DFT results

When rhombohedral SnGe12Si (space group R3m) (under an applied pressure of 8 GPa) is calculated with LDA, the calculated band gap is 0.00 eV.
We ran HSE06 on monoclinic RuFeP4 (space group P2/m) and found that its calculated band gap is 1.12 eV.
We ran BEEF-vdW on Zr4HfTaMo2C8 (space group C2/m) (-2% biaxial strain in the (001) plane) and found that its calculated band gap is 0.00 eV.
We ran HSE06 on rhombohedral Ca2NiPdO6 (space group R-3) (R-3 ordering, 0% unlike pairs) and found that its calculated band gap is 2.30 eV.